Calculated properties

- reaction Ir(CH2CHCHCH2)(Cp)* + O* → Ir(cyclo[CCHCHCHCH])(CH2CHCHCH2)* + OH* on Ir(100): rev-vdW-DF2 (remark: this method missed its lab check) activation barrier from reactants adsorbed at infinite separation 0.15 eV
- Langmuir–Hinshelwood step SiCl* + H* → HCl* + Si* on Co/Si-terminated CoSi2(110): optB88-vdW//rev-vdW-DF2 (remark: the same calculation in rev-vdW-DF2 missed its lab check) activation barrier from reactants adsorbed at infinite separation 1.94 eV
- surface reaction Rh(CH2CHCH2)3(ads) + O(ads) → Rh(CH2CHCH2)2(ads) + CH2CHCH2O(ads) on Rh(111): r2SCAN+rVV10//rev-vdW-DF2 (remark: the same calculation in rev-vdW-DF2 missed its lab check; a lower path, on which other bonds change too, may exist; the barrier may be far too high, as the path may not begin at the reactant's lowest pose; only an estimate, as no saddle converged; the slab's lower magnetic state isn't used) activation barrier from reactants adsorbed at infinite separation 0.84 eV
- the reaction Ti(CH3)Cl3* + AlCl3* → Ti(CH3)Cl2* + AlCl4* on Al-terminated Al3Ti(110): RPBE//rev-vdW-DF2 (remark: further bonds break past the saddle) activation barrier from reactants adsorbed at infinite separation 0.97 eV
- reaction Mo(CH2CHCH2)Cp(CO)2* + O* → Mo(CH2CHCH2)(CO)2* + cyclo[CH(O)CHCHCHCH]* on Mo(110) precovered with 9.1 O per nm², periodic surface cell of 1.75 square nanometres: RPBE//rev-vdW-DF2 (remark: the layer rearranges into a higher form than its reference, and a lower one may exist; the barrier may be too low, as DFT didn't follow the whole path; only an estimate, as no saddle converged) activation barrier from reactants adsorbed at infinite separation 3.66 eV
- AlH(CH3)2I* + Cu* → AlH(CH3)I* + Cu(CH3)* step on Al/Cu-terminated η2-phase CuAl(001) in the b < c < a axis setting: r2SCAN+rVV10//rev-vdW-DF2 (remark: the same calculation in rev-vdW-DF2 missed its lab check) activation barrier from reactants adsorbed at infinite separation 0.35 eV
- the reaction Ru(C2H5)Cp(CO)2* + O* → Ru(C2H5)(CO)2* + cyclo[CH(O)CHCHCHCH]* on Ru(0001) precovered with 7.5 O per nm², 1.59 nm² cell: optB88-vdW//rev-vdW-DF2 (remark: the same calculation in rev-vdW-DF2 missed its lab check on clean surfaces' barriers; an adsorbed state may be short-lived; the barrier may be far too high, as the path may not begin at the reactant's lowest pose; the barrier may be too low, as DFT didn't follow the whole path; DFT didn't follow the whole path) activation barrier from reactants adsorbed at infinite separation 2.89 eV
- the reaction Ni(CH2CHCH2)2* + H* → Ni(CH2CHCH2)* + CH3CHCH2* on Al-terminated NiAl(100): rev-vdW-DF2 (remark: this method missed its lab check; only an estimate, as no saddle converged) activation barrier from reactants adsorbed at infinite separation 1.07 eV